Simulation summary

When TaAlSn in No. 74 is calculated with DFT (r2SCAN) (remark: doubtful: the cell and its end members may not have kept one structure), the E_mix (ref. TaSn2 and TaAl2, both I4/mcm) is 22.79 meV/atom.

When Ta2Al3Sn in Fmmm is calculated with DFT (LDA) (remark: doubtful: it includes the strain energy of another functional's geometry), the E_mix (ref. TaSn2 and TaAl2, both I4/mcm) is -16.48 meV/atom.